Calculated properties

We ran harmonic transition-state theory on optB88-vdW//rev-vdW-DF2 on *HCOOH → *COOH + *H on CO*-precovered Ru(10-15), 8.9 CO* nm⁻² (1.35 nm² cell) (remark: the same calculation in rev-vdW-DF2 missed its lab check on clean surfaces' barriers; the layer rearranges into a higher form than its reference, and a lower one may exist; the barrier may be too high, as the path starts above the reactants' lowest state; the search may have missed a lower arrangement of the layer) and found that its decadic logarithm of the forward rate coefficient in s⁻¹ at 200 °C is 7.6, its decadic logarithm of the forward rate coefficient in s⁻¹ at 300 °C is 8.5, its decadic logarithm of the forward rate coefficient in s⁻¹ at 400 °C is 9.1 and its log10 k_b (s⁻¹ per site, unit coverages) at 300 °C is 7.2.